Simulation summary

When the reaction Ir(cyclo[C(CHCH3)CHCHCHCH])* → Ir* + cyclo[C(CHCH3)CHCHCHCH]* on Ir(111) is calculated with harmonic transition-state theory on rev-vdW-DF2 (remark: this method missed its lab check on barriers), the log₁₀ of the forward rate constant kf (s⁻¹) at 200 °C is 0.7, the log₁₀ of the forward rate constant kf (s⁻¹) at 300 °C is 2.7, the log₁₀ of the forward rate constant kf (s⁻¹) at 400 °C is 4.2 and the log10(k_rev/s⁻¹) at 300 °C, per site at unit coverages is 3.1.

We ran harmonic transition-state theory on RPBE//rev-vdW-DF2 on the reaction H2O2* → 2 OH* on Rh(111) precovered with 6.0 CH3C per nm² (1.01 nm² cell) and found that its log₁₀ of the forward rate constant kf (s⁻¹) at 200 °C is 11.1, its log₁₀ of the forward rate constant kf (s⁻¹) at 300 °C is 11.4, its log₁₀ of the forward rate constant kf (s⁻¹) at 400 °C is 11.7 and its log10(k_rev/s⁻¹) at 300 °C, per site at unit coverages is -6.4.

When the Langmuir–Hinshelwood step cyclo[C(C(C)(CH₃))CCHC(CH₃)(O)CHCH](a) + O(a) → cyclo[C(C(C)(CH₂))CCHC(CH₃)(O)CHCH](a) + OH(a) over Ru(101̄1) is calculated with harmonic transition-state theory on rev-vdW-DF2 (remark: this method missed its lab check on barriers), the common logarithm of the rate constant of the forward reaction in s⁻¹ per site, at 200 °C and unit coverages is -1.4, the common logarithm of the rate constant of the forward reaction in s⁻¹ per site, at 300 °C and unit coverages is 1.1, the common logarithm of the rate constant of the forward reaction in s⁻¹ per site, at 400 °C and unit coverages is 2.8 and the log10(k_rev/s⁻¹) at 300 °C, per site at unit coverages is 3.8.

When CH₃CH₂CH₂CH₃(ads) → CH₃CH₂CH₂CH₂(ads) + H(ads) on the Ni(111) surface is calculated with harmonic transition-state theory on rev-vdW-DF2 (remark: this method missed its lab check on barriers), the log₁₀ of the forward rate constant kf (s⁻¹) at 200 °C is 5.3, the log₁₀ of the forward rate constant kf (s⁻¹) at 300 °C is 6.5, the log₁₀ of the forward rate constant kf (s⁻¹) at 400 °C is 7.3, the log10(k_rev/s⁻¹) at 300 °C, per site at unit coverages is 7.4 and the log10 of the probability of reaction per surface impingement from the gas at 300 °C is -5.2.

We ran harmonic transition-state theory on RPBE//rev-vdW-DF2 on breakdown of Al(C₂H₅)Cl₂ already adsorbed on Al/Sc-terminated Al₃Sc(111) into AlCl₂* and C₂H₅* and found that its log₁₀ of the forward rate constant kf (s⁻¹) at 200 °C is 2.8, its log₁₀ of the forward rate constant kf (s⁻¹) at 300 °C is 4.4, its log₁₀ of the forward rate constant kf (s⁻¹) at 400 °C is 5.5, its log10(k_rev/s⁻¹) at 300 °C, per site at unit coverages is 6.6 and its log10 of the probability of reaction per surface impingement from the gas at 300 °C is -7.0.

When MoO₂I₂(a) + Si(CH₃)₃(a) → MoO₂I(a) + SiI(CH₃)₃(a) on a Mo(110) surface is calculated with harmonic transition-state theory on RPBE//rev-vdW-DF2, the common logarithm of the rate constant of the forward reaction in s⁻¹ per site, at 200 °C and unit coverages is -7.4, the common logarithm of the rate constant of the forward reaction in s⁻¹ per site, at 300 °C and unit coverages is -3.5 and the common logarithm of the rate constant of the forward reaction in s⁻¹ per site, at 400 °C and unit coverages is -0.9.

When the reaction Al(N(CH3)2)(CH3)2* → Al(N(CH3)2)(CH3)* + CH3* on Al-terminated Al3Ta(110) is calculated with harmonic transition-state theory on optB88-vdW//rev-vdW-DF2 (remark: the same calculation in rev-vdW-DF2 missed its lab check on barriers; an earlier saddle may be higher; no saddle was found on the path), the log₁₀ of the forward rate constant kf (s⁻¹) at 200 °C is 13.0, the log₁₀ of the forward rate constant kf (s⁻¹) at 300 °C is 13.1, the log₁₀ of the forward rate constant kf (s⁻¹) at 400 °C is 13.1, the log10(k_rev/s⁻¹) at 300 °C, per site at unit coverages is 12.2 and the log10 of the probability of reaction per surface impingement from the gas at 300 °C is 0.0.

We ran harmonic transition-state theory on RPBE//rev-vdW-DF2 on SiH₂Cl₂(ads) → SiH₂Cl(ads) + Cl(ads) on Si-terminated IrSi(011) (axes b < a < c) (remark: no saddle was found on the path; further bonds break past the saddle; the reactant is unbound in this method, so this means little) and found that its log₁₀ of the forward rate constant kf (s⁻¹) at 200 °C is 13.0, its log₁₀ of the forward rate constant kf (s⁻¹) at 300 °C is 13.1 and its log₁₀ of the forward rate constant kf (s⁻¹) at 400 °C is 13.1.

We ran harmonic transition-state theory on RPBE//rev-vdW-DF2 on the formation of MoNF₃* and HF* from Mo(HF)NF₃* on the Mo/N-terminated (001) facet of β-phase Mo₂N and found that its log₁₀ of the forward rate constant kf (s⁻¹) at 200 °C is 11.9, its log₁₀ of the forward rate constant kf (s⁻¹) at 300 °C is 12.2 and its log₁₀ of the forward rate constant kf (s⁻¹) at 400 °C is 12.3.

When NCH₂CHN* → NCHCHN* + H* on Al/Ni-terminated NiAl(110) is calculated with harmonic transition-state theory on r²SCAN+rVV10//rev-vdW-DF2 (remark: the same calculation in rev-vdW-DF2 missed its lab check on barriers), the log₁₀ of the forward rate constant kf (s⁻¹) at 200 °C is 5.1, the log₁₀ of the forward rate constant kf (s⁻¹) at 300 °C is 6.6, the log₁₀ of the forward rate constant kf (s⁻¹) at 400 °C is 7.6 and the log10(k_rev/s⁻¹) at 300 °C, per site at unit coverages is 3.9.

We ran harmonic transition-state theory on r²SCAN+rVV10//rev-vdW-DF2 on the decomposition of surface-bound CHCCH to surface-bound CHC and CH on silicon-terminated CoSi₂(111) (remark: the same calculation in rev-vdW-DF2 missed its lab check on barriers) and found that its log₁₀ of the forward rate constant kf (s⁻¹) at 200 °C is -2.5, its log₁₀ of the forward rate constant kf (s⁻¹) at 300 °C is 0.2, its log₁₀ of the forward rate constant kf (s⁻¹) at 400 °C is 2.1 and its log10(k_rev/s⁻¹) at 300 °C, per site at unit coverages is 8.0.

We ran harmonic transition-state theory on r²SCAN+rVV10//rev-vdW-DF2 on oxygen loss from adsorbed HCHO (HCHO* → CH₂* + O*) on the Ni/Si-terminated NiSi(010) slab with bulk axes b < a < c (remark: the same calculation in rev-vdW-DF2 missed its lab check on barriers) and found that its log₁₀ of the forward rate constant kf (s⁻¹) at 200 °C is -1.8, its log₁₀ of the forward rate constant kf (s⁻¹) at 300 °C is 0.8, its log₁₀ of the forward rate constant kf (s⁻¹) at 400 °C is 2.6, its log10(k_rev/s⁻¹) at 300 °C, per site at unit coverages is -8.9 and its log10 of the probability of reaction per surface impingement from the gas at 300 °C is 0.0.

When CHC(O)CHO* + O* → CHC(O)CO* + OH* on Cu(111) is calculated with harmonic transition-state theory on rev-vdW-DF2 (remark: this method missed its lab check on barriers), the common logarithm of the rate constant of the forward reaction in s⁻¹ per site, at 200 °C and unit coverages is 5.4, the common logarithm of the rate constant of the forward reaction in s⁻¹ per site, at 300 °C and unit coverages is 6.8, the common logarithm of the rate constant of the forward reaction in s⁻¹ per site, at 400 °C and unit coverages is 7.7 and the log10(k_rev/s⁻¹) at 300 °C, per site at unit coverages is 6.0.

When the reaction CNH* → NH* + C* on Si-terminated ZrSi2(021) (axes c < a < b) is calculated with harmonic transition-state theory on RPBE//rev-vdW-DF2, the log₁₀ of the forward rate constant kf (s⁻¹) at 200 °C is 4.6, the log₁₀ of the forward rate constant kf (s⁻¹) at 300 °C is 6.1, the log₁₀ of the forward rate constant kf (s⁻¹) at 400 °C is 7.2 and the log10(k_rev/s⁻¹) at 300 °C, per site at unit coverages is -6.7.

We ran harmonic transition-state theory on r²SCAN+rVV10//rev-vdW-DF2 on CH₃C* dissociation into CH₂C* + H* on ScSi(010) (Sc/Si termination, c < a < b setting) (remark: the same calculation in rev-vdW-DF2 missed its lab check on barriers) and found that its log₁₀ of the forward rate constant kf (s⁻¹) at 200 °C is 5.2, its log₁₀ of the forward rate constant kf (s⁻¹) at 300 °C is 6.6, its log₁₀ of the forward rate constant kf (s⁻¹) at 400 °C is 7.7 and its log10(k_rev/s⁻¹) at 300 °C, per site at unit coverages is 5.1.

When the formation of SiHCl₂* and an adsorbed chlorine atom from SiHCl₃* on silicon-terminated C49-type TiSi₂(021) (Miller indices for a < c < b) is calculated with harmonic transition-state theory on optB88-vdW//rev-vdW-DF2 (remark: the same calculation in rev-vdW-DF2 missed its lab check on barriers; a lower path, on which other bonds change too, may exist; the saddle is mainly another motion than the bond's breaking; further bonds break past the saddle), the log₁₀ of the forward rate constant kf (s⁻¹) at 200 °C is 6.8, the log₁₀ of the forward rate constant kf (s⁻¹) at 300 °C is 7.7, the log₁₀ of the forward rate constant kf (s⁻¹) at 400 °C is 8.4, the log10(k_rev/s⁻¹) at 300 °C, per site at unit coverages is -1.4 and the log10 of the probability of reaction per surface impingement from the gas at 300 °C is -4.7.

When the reaction CO2* → CO* + O* on Al/Co-terminated CoAl(110) is calculated with harmonic transition-state theory on r²SCAN+rVV10//rev-vdW-DF2 (remark: the same calculation in rev-vdW-DF2 missed its lab check on barriers; the slab's lower magnetic state isn't used), the log₁₀ of the forward rate constant kf (s⁻¹) at 200 °C is 11.2, the log₁₀ of the forward rate constant kf (s⁻¹) at 300 °C is 11.7, the log₁₀ of the forward rate constant kf (s⁻¹) at 400 °C is 12.0, the log10(k_rev/s⁻¹) at 300 °C, per site at unit coverages is -3.1 and the log10 of the probability of reaction per surface impingement from the gas at 300 °C is 0.0.

We ran harmonic transition-state theory on RPBE//rev-vdW-DF2 on the elementary step MoO₂I₂* + * → MoO₂I* + I* on Mo₃Si(110) with Si termination (remark: it probably has a faster way to split) and found that its log₁₀ of the forward rate constant kf (s⁻¹) at 200 °C is 9.7, its log₁₀ of the forward rate constant kf (s⁻¹) at 300 °C is 10.3, its log₁₀ of the forward rate constant kf (s⁻¹) at 400 °C is 10.7, its log10(k_rev/s⁻¹) at 300 °C, per site at unit coverages is 7.7 and its log10 of the probability of reaction per surface impingement from the gas at 300 °C is 0.0.

When CH₃CH₂C(ads) → CH₃CHC(ads) + H(ads) on tetragonal MoSi₂(110) (Mo/Si termination) is calculated with harmonic transition-state theory on rev-vdW-DF2 (remark: this method missed its lab check on barriers), the log₁₀ of the forward rate constant kf (s⁻¹) at 200 °C is 7.8, the log₁₀ of the forward rate constant kf (s⁻¹) at 300 °C is 8.7, the log₁₀ of the forward rate constant kf (s⁻¹) at 400 °C is 9.2 and the log10(k_rev/s⁻¹) at 300 °C, per site at unit coverages is 10.4.

We ran harmonic transition-state theory on optB88-vdW//rev-vdW-DF2 on the reaction CHC* → C2* + H* on Co(0001) (remark: the same calculation in rev-vdW-DF2 missed its lab check on barriers) and found that its log₁₀ of the forward rate constant kf (s⁻¹) at 200 °C is 1.4, its log₁₀ of the forward rate constant kf (s⁻¹) at 300 °C is 3.5, its log₁₀ of the forward rate constant kf (s⁻¹) at 400 °C is 5.1 and its log10(k_rev/s⁻¹) at 300 °C, per site at unit coverages is 7.1.

We ran harmonic transition-state theory on rev-vdW-DF2 on dissociation of surface-bound cyclo[C(CH₂CH₃)(SiH)CHCHCHCH] into cyclo[C(CH₂CH₃)(Si)CHCHCHCH]* and H* on NiSi₂(111) terminated by Si (remark: this method missed its lab check on barriers) and found that its log₁₀ of the forward rate constant kf (s⁻¹) at 200 °C is 4.6, its log₁₀ of the forward rate constant kf (s⁻¹) at 300 °C is 6.3, its log₁₀ of the forward rate constant kf (s⁻¹) at 400 °C is 7.5 and its log10(k_rev/s⁻¹) at 300 °C, per site at unit coverages is 7.5.

We ran harmonic transition-state theory on rev-vdW-DF2 on the reaction cyclo[C(CH2CH3)(Si)CHCHCHCH]* → (EtCp)* + Si* on Ru/Si-terminated CsCl-type RuSi(110) (remark: this method missed its lab check on barriers) and found that its log₁₀ of the forward rate constant kf (s⁻¹) at 200 °C is 7.3, its log₁₀ of the forward rate constant kf (s⁻¹) at 300 °C is 8.5, its log₁₀ of the forward rate constant kf (s⁻¹) at 400 °C is 9.3 and its log10(k_rev/s⁻¹) at 300 °C, per site at unit coverages is 9.0.

When the reaction Ti(N(CH3)2)2(NH3)Cl* → Ti(N(CH3)2)2(NH3)* + Cl* on N/Ti-terminated TiN(100) is calculated with harmonic transition-state theory on rev-vdW-DF2 (remark: this method missed its lab check on barriers), the log₁₀ of the forward rate constant kf (s⁻¹) at 200 °C is 5.2, the log₁₀ of the forward rate constant kf (s⁻¹) at 300 °C is 6.5, the log₁₀ of the forward rate constant kf (s⁻¹) at 400 °C is 7.5 and the log10(k_rev/s⁻¹) at 300 °C, per site at unit coverages is 12.0.

We ran harmonic transition-state theory on RPBE//rev-vdW-DF2 on the reaction CH3C(C)CH2* → CH3C(C)CH* + H* on Al-terminated Al3Ti(110) and found that its log₁₀ of the forward rate constant kf (s⁻¹) at 200 °C is 1.7, its log₁₀ of the forward rate constant kf (s⁻¹) at 300 °C is 3.8, its log₁₀ of the forward rate constant kf (s⁻¹) at 400 °C is 5.4 and its log10(k_rev/s⁻¹) at 300 °C, per site at unit coverages is 3.4.

We ran harmonic transition-state theory on r²SCAN+rVV10//rev-vdW-DF2 on breakdown of Ir(PF₃)₄ already adsorbed on Al/Ir-terminated IrAl(110) into Ir(PF₃)₃* and PF₃* (remark: the same calculation in rev-vdW-DF2 missed its lab check on barriers; the saddle is mainly another motion than the bond's breaking) and found that its log₁₀ of the forward rate constant kf (s⁻¹) at 200 °C is 11.6, its log₁₀ of the forward rate constant kf (s⁻¹) at 300 °C is 11.7, its log₁₀ of the forward rate constant kf (s⁻¹) at 400 °C is 11.7 and its log10(k_rev/s⁻¹) at 300 °C, per site at unit coverages is -9.9.

We ran harmonic transition-state theory on rev-vdW-DF2 on the elementary step SiHCH₃* + * → SiCH₃* + H* on NbSi₂(101̄2) with Si termination (remark: this method missed its lab check on barriers) and found that its log₁₀ of the forward rate constant kf (s⁻¹) at 200 °C is 13.0, its log₁₀ of the forward rate constant kf (s⁻¹) at 300 °C is 13.1, its log₁₀ of the forward rate constant kf (s⁻¹) at 400 °C is 13.1 and its log10(k_rev/s⁻¹) at 300 °C, per site at unit coverages is 9.7.

When CHCCH dissociation into CHC and CH on the Si-terminated (011) surface of PtSi (lattice axes b < a < c) is calculated with harmonic transition-state theory on optB88-vdW//rev-vdW-DF2 (remark: the same calculation in rev-vdW-DF2 missed its lab check on barriers), the log₁₀ of the forward rate constant kf (s⁻¹) at 200 °C is -17.3, the log₁₀ of the forward rate constant kf (s⁻¹) at 300 °C is -11.8 and the log₁₀ of the forward rate constant kf (s⁻¹) at 400 °C is -7.9.

When the reaction TaNBr* → TaN* + Br* on N-terminated ε-TaN(10-11) is calculated with harmonic transition-state theory on r²SCAN+rVV10//rev-vdW-DF2 (remark: the same calculation in rev-vdW-DF2 missed its lab check on barriers), the log₁₀ of the forward rate constant kf (s⁻¹) at 200 °C is 8.4, the log₁₀ of the forward rate constant kf (s⁻¹) at 300 °C is 9.1, the log₁₀ of the forward rate constant kf (s⁻¹) at 400 °C is 9.6 and the log10(k_rev/s⁻¹) at 300 °C, per site at unit coverages is 9.9.

When WOCl₂(ads) → WOCl(ads) + Cl(ads) on the W(110) surface is calculated with harmonic transition-state theory on rev-vdW-DF2 (remark: this method missed its lab check on barriers), the log₁₀ of the forward rate constant kf (s⁻¹) at 200 °C is 10.2, the log₁₀ of the forward rate constant kf (s⁻¹) at 300 °C is 10.6, the log₁₀ of the forward rate constant kf (s⁻¹) at 400 °C is 10.9 and the log10(k_rev/s⁻¹) at 300 °C, per site at unit coverages is 3.3.